Q: What does r2SCAN give for Co3Ru [I4/mmm]?
A: The density of electronic states at ε_F is 0.74 per eV per atom.

Task: estimate the r2SCAN result for RhIr [I41/amd].
Answer: density of electronic states at ε_F 1.00 per eV per atom

Q: What does r²SCAN+rVV10 give for AlPS4 [P-1]?
A: The average QTAIM atomic volume of Al is 5.0 Å^3, the average QTAIM atomic volume of P is 10.1 Å^3 and the average QTAIM atomic volume of S is 29.1 Å^3.

Q: What does r2SCAN give for Ag5Se [Cmmm]?
A: The reflectance at 450 nm is 48 %, the reflectance at 550 nm is 52 %, the reflectance at 633 nm is 56 % and the reflectance at 650 nm is 55 %.

Task: estimate the r²SCAN shifted to the HSE06 gap result for Ba8Ti3Nb4O24 [P3m1].
Answer: refractive index for 589 nm light polarised normal to the c axis 2.23 and refractive index for 589 nm light polarised parallel to the c-axis 2.19

Task: estimate the HSE06 result for Ag2Cl9K3Mn [P-3m1].
Answer: max. abs. magnetic moment per Mn atom (within atomic spheres) 4.21 Bohr magnetons

Q: What does r²SCAN+rVV10 give for C8H12ClN3O [P-1]?
A: The ΔH_f is -0.26 eV atom⁻¹.

Task: estimate the r2SCAN result for AgCuSn [F-43m].
Answer: color coordinate L* 83, a* value 14, b* 16 and colour coordinate C* (CIELAB) 21

Task: estimate the r²SCAN+rVV10 result for Cs3Dy2TmSe6 [C2/m].
Answer: average volume per atom 31.5 Å³/atom

Task: estimate the r2SCAN result for LiNa2O4V [Pmn2_1].
Answer: Li quadrupolar coupling constant C_Q (absolute value) 0.064 MHz, highest Li NQR frequency 0.033 MHz, vanadium electric field gradient (V_zz) 1.41 ×10²¹ V/m², quadrupole asymmetry parameter for vanadium 0.32, V quadrupolar coupling constant C_Q (absolute value) 1.78 MHz and highest V NQR frequency 0.377 MHz

Task: estimate the r2SCAN result for BaCo4Sb12 [Im-3].
Answer: site-resolved magnetic moment (Co) 0.63 Bohr magnetons

Task: estimate the r²SCAN+rVV10 result for AuI6K [P-1].
Answer: calculated band gap 0.84 eV

Q: What does r2SCAN give for NaO6ScSe2 [Pnma]?
A: The Sc quadrupolar coupling constant C_Q (absolute value) is 6.66 MHz and the highest Sc NQR frequency is 1.43 MHz.

Q: What does r2SCAN give for Fe2TaZn [Fm-3m]?
A: The electronic density of states N(E_F) with SO coupling is 1.12 per eV per atom and the cohesive energy per atom with spin-orbit coupling (SOC) is 4.48 eV atom⁻¹.

Task: estimate the r²SCAN + SOC result for MoO5Zr [C2/c].
Answer: spin-splitting energy ΔE (VB) 0.00 meV, spin-splitting parameter α of the valence band 0.00 eV Å, spin splitting Δ_CB 0.00 meV and CB spin-splitting coefficient α 0.00 eV Å

Task: estimate the r2SCAN result for BiPt5Zn [P4/mmm].
Answer: reflectance at 450 nm 65 %, reflectance at 550 nm 68 %, reflectance at 633 nm 68 % and reflectance at 650 nm 67 %